Calculated properties

Formula	Symmetry	Case	Functional	Surface energy [J/m2]
MgTi(BO₃)₂	#148	(101̄4) surface	r²SCAN+U	0.97